[PBEsol] Hf3Zr2N5 (space group Immm), neutral N vacancy (site 2 of 3), 30-atom supercell, referenced to the pure elements: E_f = 3.51 eV
[MACE-MPA-0 (machine-learned potential)] Ge5SiN8 (space group F-43m), neutral N vacancy (next to 3 Ge and 1 Si), 28-atom supercell, referenced to the pure elements: E_f = 3.03 eV
[r2SCAN+D3(BJ)-ATM] NbVN2 (space group P-6), neutral vanadium vacancy (site 3 of 3), 36-atom supercell, referenced to the pure elements: E_f = 4.84 eV
[SevenNet-l3i5 (machine-learned potential)] TaSiC2 (space group P3m1), neutral Ta interstitial, 36-atom supercell, referenced to the pure elements: E_f = 3.59 eV
[PET-OMat-S (machine-learned potential)] Ge3Si3N8 (space group R3), neutral N vacancy (next to 2 Ge and 1 Si), 28-atom supercell, referenced to the pure elements: E_f = 2.83 eV
[PBE] fluorite-type Al2Cu, neutral N at an interstitial site, 24-site supercell, μ_Al at the Al-rich limit (remark: doubtful: it includes the strain energy of another functional's geometry): E_f = 1.03 eV
[PBE] B6P (space group R-3m), neutral B interstitial, 28-site supercell, μ_P at the P-rich limit: E_f = 5.32 eV
[r2SCAN] Cd2MgS3 (space group P3m1), neutral S vacancy (next to 1 Cd and 3 Mg), 24-atom supercell, referenced to the pure elements (remark: doubtful: it includes the strain energy of another functional's geometry): E_f = 3.87 eV